* HgP2(11-20) surface (Cm), slab thickness = 10.0 Å: r2SCAN meta-GGA (remark: doubtful) WF 4.65 eV
* LaRhAl2(110) surface (Cmcm), slab thickness = 11.8 Å: r2SCAN meta-GGA WF 4.33 eV